{"formula": "one N atom on free-standing monolayer h-BN with a four-atom hole (one N and its three neighbours) whose 6 rim atoms each carry one H", "case": "at a site where it displaces an atom of the sheet", "xc": "r2SCAN+rVV10", "remark": "bonds of the sheet break open", "vertical distance from the central plane of the sheet [Å]": 1.26, "in-plane offset d_∥ relative to the defect center [Å]": 1.58, "minimum interatomic distance d_min between guest nitrogen and the sheet's hydrogen [Å]": 1.02, "shortest distance from the guest N to the sheet's N [Å]": 1.36}